With LDA, we obtain for Zn2Ga2O5 [R3m] a conduction-band effective mass of 0.21 m_e.
Calculations on ZnTe [P6422, No. 181] (under biaxial strain of +2.4% in the (11-20) plane, other dimensions fixed) with PBEsol yield a lowest Γ-point phonon frequency excluding acoustic modes (imaginary reported as negative) of 51.12 cm⁻¹.
With PBEsol, we obtain for AlPS4 [I-4, No. 82] (+1% biaxial strain parallel to (001)) a strain energy per atom of 0.094 meV atom⁻¹ and a direction-averaged in-plane stress σip (positive for tension) of 0.206 GPa.
With SCAN, we obtain for TiMoPd [P4/nmm] (on the lattice of VMoPd) a density of states within about 0.2 eV of the Fermi energy of 0.605 states/eV per atom.
Calculations on CsAcF4 [P4/mmm] (+2% uniaxial strain along [001]) with r²SCAN yield an avg. transverse strain εT of -0.412 %.
With HSE06, we obtain for HfCaO3 [R-3, No. 148] an average volume per atom of 13.5 Å^3/atom.
Calculations on NbSi2C3 [I-4m2, No. 119] with PBEsol yield an electrical resistivity at 300 K of 94.3 micro-ohm cm.
With AM05, we obtain for ordered GaTa0.5Nb0.5O4 [P2, No. 3] (remark: doubtful) a hole conductivity effective mass (directional harmonic mean) of 2.078 m_e.
Calculations on TeSe2 [C2/m, No. 12] with r2SCAN+D3(BJ) yield an average volume per atom of 31.8 Å^3/atom.
With HSE06, we obtain for Zn3Rh2La [P6/mmm, No. 191] an average volume per atom of 17.7 Å^3/atom.
With PBEsol, we obtain for Hg2Zn3S2Te3 [Imm2] an average volume per atom of 26.6 Å^3/atom.
With PBEsol, we obtain for InNaO2 [R-3m, No. 166] a formation energy from the elements of -1.69 eV per atom.